| crystal | case | functional | remark | result |
|---|---|---|---|---|
| substitutional Ga at the Ta site 1.3 Å below the Al-terminated Al₃Ta(110) surface | off-site relaxation of Ga | BEEF-vdW on rescaled rev-vdW-DF2 geometries | the same calculation in rev-vdW-DF2 missed its lab check on pure metals | reaction energy of Ga-for-Ta substitution by GaH₃ gas, with 3/2 H₂(g) and solid Ta as by-products 0.15 eV; E_seg (vs. equivalent site 4.0 Å deep, negative when this site is preferred) -0.56 eV |
| H substituting for one Si atom at a depth of 0.6 Å in Si-terminated C54 TiSi₂(111) | axes a < b < c, H sits at the side of the vacancy, whose formation is included | rev-vdW-DF2 | this method missed its lab check on pure metals; the clean surface is partly reconstructed | substitution energy (H taken from gaseous ½ H2, Si returned to solid Si) 0.87 eV; E_seg (vs. equivalent site 4.4 Å deep, negative when this site is preferred) -1.01 eV |
| one Sn-for-Si substitution 6.1 Å deep in CoSi₂(111) with Si termination | - | rev-vdW-DF2 | this method missed its lab check on pure metals; the thin clean slab is slightly more stable with its upper planes slid | substitution energy referenced to solid α-Sn and solid Si 1.70 eV |
| substitutional C impurity at a lattice site 3.8 Å beneath the (100) surface of Ir | off-site relaxation of C | r2SCAN+rVV10 on rescaled rev-vdW-DF2 geometries | the same calculation in rev-vdW-DF2 missed its lab check on pure metals; the real surface reconstructs, unlike this one | substitution energy E_subst with CH₄ gas minus 2 H₂ as the C source and solid Ir as the Ir sink 4.61 eV |
| substitutional I impurity at a lattice site 4.7 Å beneath the (111) surface of Al | - | rev-vdW-DF2 | this method missed its lab check on pure metals | incorporation energy of I in place of Al (I supplied by gaseous HI minus ½ H₂, displaced atom going to crystalline Al) 2.10 eV |
| single Mo-for-Ni substitution 1.6 Å under the mixed Ni–Si termination of NiSi(010) | crystal axes b, a, c in order of increasing length | RPBE on rescaled rev-vdW-DF2 geometries | the same calculation in rev-vdW-DF2 missed its lab check on pure metals | reaction energy for substituting Mo for Ni, consuming solid Mo and forming ferromagnetic solid Ni 1.04 eV; E_seg (vs. equivalent site 5.0 Å deep, negative when this site is preferred) -0.51 eV |
| hexagonal MoSi₂(101̄1) surface (Si-terminated) containing one Hf-on-Mo point defect at a depth of 1.2 Å | - | rev-vdW-DF2 | this method missed its lab check on pure metals | ΔE_sub (Hf from Hf(s), Mo to Mo(s)) -0.21 eV; E_seg (vs. equivalent site 4.6 Å deep, negative when this site is preferred) -0.37 eV |
| Rh substituting for Mo in amorphous Mo₂C | avg. over sites | DFT-r2SCAN | not checked against measurements; a learned potential made the glass | E_sub (vs. bulk Rh and bulk Mo) 0.09 eV |
| substitutional H impurity at a lattice site 4.1 Å beneath the (111) surface of Cu | H sits at the side of the vacancy, whose formation is included | RPBE on rescaled rev-vdW-DF2 geometries | the same calculation in rev-vdW-DF2 missed its lab check on pure metals | substitution energy (H taken from gaseous ½ H2, Cu returned to solid Cu) 1.29 eV |
| single Ni-for-Al substitution 2.1 Å under the mixed Al–Co termination of CoAl(110) | - | r2SCAN+rVV10 on rescaled rev-vdW-DF2 geometries | the same calculation in rev-vdW-DF2 missed its lab check on pure metals; the slab may have a lower magnetic state; magnetic, but relaxed without spin | energy of substituting an atom from ferromagnetic solid nickel for aluminum, with the removed atom going to solid aluminum 1.97 eV; E_seg (vs. equivalent site 4.1 Å deep, negative when this site is preferred) -0.11 eV |
| single Ta-for-Co substitution 3.0 Å under the mixed Co–Si termination of CoSi(100) | - | r2SCAN+rVV10 on rescaled rev-vdW-DF2 geometries | the same calculation in rev-vdW-DF2 missed its lab check on pure metals; the slab may have a lower magnetic state; the clean slab may be magnetic | reaction energy for substituting Ta for Co, consuming solid Ta and forming ferromagnetic solid Co 2.15 eV |
| substitutional Ru at the Ta site 1.2 Å below the Si-terminated TaSi₂(101̄2) surface | - | BEEF-vdW on rescaled rev-vdW-DF2 geometries | the same calculation in rev-vdW-DF2 missed its lab check on pure metals | ΔE_sub (Ru from Ru(s), Ta to Ta(s)) -0.01 eV; E_seg (vs. equivalent site 4.2 Å deep, negative when this site is preferred) -0.66 eV |
| F in place of one Mo atom 2.3 Å below the stepped Mo(321) surface | F relaxes off the site | RPBE on rescaled rev-vdW-DF2 geometries | the same calculation in rev-vdW-DF2 missed its lab check on pure metals | incorporation energy of F in place of Mo (F supplied by gaseous HF minus ½ H₂, displaced atom going to crystalline Mo) 3.87 eV; E_seg (vs. equivalent site 4.0 Å deep, negative when this site is preferred) -0.18 eV |
| P_Nb in the outermost atomic layer of Nb(110) | - | BEEF-vdW on rescaled rev-vdW-DF2 geometries | the same calculation in rev-vdW-DF2 missed its lab check on pure metals | reaction energy of P-for-Nb substitution by PH₃ gas, with 3/2 H₂(g) and solid Nb as by-products -1.98 eV; E_seg (vs. equivalent site 4.6 Å deep, negative when this site is preferred) -0.74 eV |
| Sn in place of one W atom 4.4 Å below the W(110) surface | - | rev-vdW-DF2 | this method missed its lab check on pure metals | substitution energy referenced to solid α-Sn and solid W 1.79 eV |
| O in place of one N atom in the top plane of the N-terminated ε-TaN(10-11) surface | - | BEEF-vdW on rescaled rev-vdW-DF2 geometries | the same calculation in rev-vdW-DF2 missed its lab check on pure metals | substitution energy (O taken from gaseous H2O minus H2, N returned to gaseous NH3 minus 3/2 H2) -0.80 eV; E_seg (vs. equivalent site 4.8 Å deep, negative when this site is preferred) -1.33 eV |
| Ir substituting for Ti in amorphous Ti₄₇N₃₃O₂₀ | avg. over sites | RPBE on r2SCAN geometries | not checked against measurements; a learned potential made the glass | E_sub (vs. bulk Ir and bulk Ti) 3.54 eV |
| Mg in place of one Rh atom in the top plane of the Rh(110) surface | - | BEEF-vdW on rescaled rev-vdW-DF2 geometries | the same calculation in rev-vdW-DF2 missed its lab check on pure metals | ΔE_sub (Mg from Mg(s), Rh to Rh(s)) -1.71 eV; E_seg (vs. equivalent site 5.2 Å deep, negative when this site is preferred) -0.82 eV |
| Cu in place of one Pd atom 3.9 Å below the Pd(100) surface | - | BEEF-vdW on rescaled rev-vdW-DF2 geometries | the same calculation in rev-vdW-DF2 missed its lab check on pure metals | ΔE_sub (Cu from Cu(s), Pd to Pd(s)) -0.28 eV |
| substitutional Al at the Mo site 0.6 Å below the Si-terminated Mo₃Si(110) surface | - | BEEF-vdW on rescaled rev-vdW-DF2 geometries | the same calculation in rev-vdW-DF2 missed its lab check on pure metals | ΔE_sub (Al from Al(s), Mo to Mo(s)) 0.25 eV; E_seg (vs. equivalent site 4.1 Å deep, negative when this site is preferred) -0.46 eV |
| one Ta-for-Al substitution 4.0 Å deep in Al₃Ti(110) with Al termination | - | BEEF-vdW on rescaled rev-vdW-DF2 geometries | the same calculation in rev-vdW-DF2 missed its lab check on pure metals | ΔE_sub (Ta from Ta(s), Al to Al(s)) 0.63 eV |
| O in place of one Ni atom 3.8 Å below the Si-terminated NiSi2(111) surface | O relaxes off the site | RPBE on rescaled rev-vdW-DF2 geometries | the same calculation in rev-vdW-DF2 missed its lab check on pure metals | substitution energy with O referenced to gas-phase H₂O minus H₂ and Ni to ferromagnetic bulk Ni 2.60 eV |
| copper substituted for one silicon atom 1.4 Å beneath the silicon-terminated (011) surface of RhSi with the MnP-type structure | crystal axes b, a, c in order of increasing length | r2SCAN+rVV10 on rescaled rev-vdW-DF2 geometries | the same calculation in rev-vdW-DF2 missed its lab check on pure metals | ΔE_sub (Cu from Cu(s), Si to Si(s)) 2.53 eV; E_seg (vs. equivalent site 4.2 Å deep, negative when this site is preferred) -0.06 eV |
| Br in place of one Si atom in the top plane of the Ru/Si-terminated CsCl-type RuSi(110) surface | Br relaxes off the site | RPBE on rescaled rev-vdW-DF2 geometries | the same calculation in rev-vdW-DF2 missed its lab check on pure metals | incorporation energy of Br in place of Si (Br supplied by gaseous HBr minus ½ H₂, displaced atom going to crystalline Si) 0.61 eV; E_seg (vs. equivalent site 4.2 Å deep, negative when this site is preferred) -4.89 eV |